Computed values

Task: estimate the ωB97M-V without VV10//ωB97X-D3(BJ) result for gaseous GeCl3(acac) (name: (acetylacetonato)trichlorogermane) (remark: not checked against measurements).
Answer: orientationally averaged static electronic polarizability 20.9 Å^3

Task: estimate the r2SCAN meta-GGA result for heavily Te-doped Si3Ge (P-4m2) with 6.25% substitution on the Ge sublattice (7.5×10²⁰ cm⁻³) (ordered-alloy model without spin-orbit coupling, periodic arrangement of neutral dopant atoms, undoped bulk r2SCAN cell dimensions) (remark: the same calculation in HSE06 missed its lab check).
Answer: computed dopant-induced band-gap change ΔE_g between host-derived band edges -0.225 eV

Q: What does RPBE give for aluminum–scandium divacancy in Al2Sc intermetallic (Fd-3m, #227) (remark: not checked against measurements)?
A: The E_b (Al vacancy and Sc vacancy, positive = bound) is 0.18 eV.

Q: What does r2SCAN+rVV10 give for the band of the skeletal bend at NH bonded to C and two Cu (mixed with the bend of NH bonded to C and two Cu; one mode per cell) at the reacting site after the step aniline → NHPh* + H* (aniline dissociates at a bond to H) on bare Cu(111) (0.9 nm² cell) (remark: such values missed their lab check in r2SCAN+rVV10; the product may have lower forms)?
A: The harmonic vibrational frequency is 470 cm^-1.

Q: What does HSE06 on r2SCAN geometries give for a Ga atom (with a share of the trapped electrons; neighbours O at 1.84, 1.90 and 1.93 Å; nearest metal Zn at 2.34 Å; 1.7 Å from the defect) at an O vacancy (charge 0; the missing O was bonded to 2 Ga and 3 Zn; nearest metals Zn at 1.7 Å, Ga at 1.7 Å, Ga at 2.3 Å, Zn at 2.4 Å and Zn at 2.5 Å) in amorphous InGaZnO4 of low density (5.53 g/cm³) (remark: such values missed their lab check; a learned potential made the glass)?
A: The quadrupole interaction constant C_Q of the ⁷¹Ga nucleus is -11.3 MHz and the η (EFG) is 0.63.

Task: estimate the one-shot HSE06 on r2SCAN+rVV10 orbitals and geometries result for a free-standing (101) film of 4 cation layers cut from polar orthorhombic (Pca21) ZrO2 (polar axis c, bare) (remark: not checked against measurements; includes the effect of the field from its faces' net charge).
Answer: surface excess energy per unit area relative to the parent crystal, averaged over both sides 1.620 J/m^2 and ΔE vs. bulk monoclinic (P21/c) 999.9 meV per cation

Q: What does r2SCAN on r2SCAN+rVV10 geometries give for the reaction Si-N + NH3 → Si-NH2 + H-N of one molecule with one Si-N bond in amorphous Si3N4 (at one 1.84 Å bond picked as typical, with the attacked Si bonded to 4 N, and the leaving N to 3 Si at angles of 102° and 118° to the bond) (remark: barely checked against measurements; a learned potential made the glass; other bonds change too; probably about 0.2 eV too low, to judge by coupled cluster on molecules; the highest of 2 saddles; a higher saddle may lie on the way)?
A: The TS energy (relative to the isolated molecule and bare glass) is 2.63 eV.

Task: estimate the HISS result for an O vacancy occupied by two H in amorphous Ga-Zn oxide with Ga:Zn = 5:1 (average over sites) (remark: a learned potential made the glass; not checked against measurements).
Answer: lowest barrier for a single H hop between metal atoms, charge state 0 0.94 eV, min. single-hop barrier (2 metal-bound H → 1 metal-bound H + OH, charge 0) 1.65 eV and lowest single-step E_a (2 M–H → H2, q = 0) 1.67 eV

Task: estimate the LAK ΔSCF on r2SCAN geometries result for an In atom (neighbours O at 2.15, 2.18, 2.18, 2.18, 2.27 and 2.42 Å; nearest metal Zn at 3.14 Å; 2.69 Å from the defect) at interstitial H (charge +1; as a hydroxyl; nearest metals Zn at 2.5 Å, Zn at 2.7 Å, In at 2.7 Å, Zn at 2.7 Å and Ga at 2.8 Å) in amorphous oxide with a metal composition of In:Ga:Zn = 1:3:6 (remark: not checked against measurements; a learned potential made the glass; includes a lasting rearrangement of the glass; without the cell's charged background, about 0.2 eV higher per unit of positive charge).
Answer: In 3d chemical shift in binding energy, referenced to the average of all In sites in the defect-free film 0.71 eV

Q: What does RPBE//r2SCAN+rVV10 give for the reaction H2(g) + Cl* → H* + HCl(g) (exchange with a surface group; the two bonds swap partners) at a surface Si atom on Cl-covered Si(111) (1.15 nm² cell) (remark: not checked against measurements)?
A: The pre-reaction adsorption energy, negative when bound is 0.00 eV, the energy of reaction between isolated reactants and isolated products is 0.39 eV, the reaction energy excluding product desorption (separated reactants to adsorbed products) is 0.44 eV and the desorption energy of the gaseous product is -0.05 eV.

Task: estimate the r2SCAN + harmonic transition-state theory result for an As_2O≡Ga• centre near the interface of Al2O3 on Ga-terminated GaAs(001) (0.8 Å into the GaAs from interface 1, the upper cation-terminated (001) face of GaAs against Al2O3, total charge 0, reaction: Ga-H → H in one of that atom's back bonds) (remark: one path at one site in one model; only H's modes are counted; no tunnelling; not checked against measurements).
Answer: forward H/D kinetic isotope effect at 125 °C 1.7, forward H/D kinetic isotope effect at 400 °C 1.5, reverse H/D kinetic isotope effect at 125 °C 1.7 and reverse H/D kinetic isotope effect at 400 °C 1.5

Task: estimate the ωB97M-V with measured sublimation enthalpies result for the reaction Mo(CH2CHCH2)Cp(CO)2(g) + 6 O3(g) → Mo(s) + 10 CO2(g) + 5 H2(g) (remark: this method missed its lab check).
Answer: ΔH_298K for the reaction -50.12 eV

Task: estimate the r2SCAN+rVV10 result for an N atom (in C4H11N2, which has no bond to the surface; bonded to H and 2 C; donating an H bond to O; N-C 1.32 to 1.46 Å) of reacted N,N'-dimethylacetamidine (turned into C4H11N2 (with H from the slab, with no bond to the surface)) on OH-terminated α-cristobalite SiO2(101) bearing 4.9 single Si–OH groups per square nanometer (adsorbed at a surface density of 0.61 × 10¹⁴ per cm²) (remark: other products may be lower).
Answer: bond length d(N-H) 1.07 Å, H-bond distance between its own H and the accepting O atom 1.62 Å and z coordinate relative to the highest non-hydrogen atom of the slab without adsorbate 1.4 Å

Task: estimate the r2SCAN meta-GGA result for an O atom (bonded to 2 In and 1 Ga; 2.81 Å from the defect) at an O vacancy holding one H (charge -1; as H on metal; the missing O was bonded to 1 In and 3 Ga; nearest metals Ga at 1.5 Å, Ga at 2.1 Å, Ga at 2.1 Å, In at 2.3 Å and In at 3.5 Å) in amorphous In-Ga mixed oxide with a molar In-to-Ga ratio of 1:5 (remark: not checked against measurements; a learned potential made the glass; metals trap two of the electrons, and in HSE06 such forms are almost never as stable as charge +1; without the cell's charged background, about 0.2 eV higher per unit of positive charge; with the core hole its sign may differ).
Answer: O 1s binding energy shift in the initial-state approximation, relative to the O mean in the pristine film -0.32 eV and O 1s binding energy shift in the initial-state approximation, relative to the same atom without the defect 0.02 eV

Task: estimate the HSE06 on r2SCAN geometries result for a Zn atom (bonded to 5 O at 1.94 to 2.14 Å) in amorphous In-Zn mixed oxide with a molar In-to-Zn ratio of 2:1 (no defects, quench #1) (remark: such values missed their lab check; a learned potential made the glass; the sign means little, as η is near 1).
Answer: QCC C_Q for Zn-67 -10.9 MHz

Q: What does scalar-relativistic MP2 give for an isolated pair of neutral He and Ti atoms (lowest electronic state found, spin-unrestricted) (remark: unlike r2SCAN's)?
A: The number of spin-up minus spin-down electrons with the atoms 1.4 Å apart is 2, the number of spin-up minus spin-down electrons with the atoms 1.5 Å apart is 2, the number of spin-up minus spin-down electrons with the atoms 2 Å apart is 2, the number of spin-up minus spin-down electrons with the atoms 2.2 Å apart is 2 and the number of spin-up minus spin-down electrons with the atoms 2.4 Å apart is 2.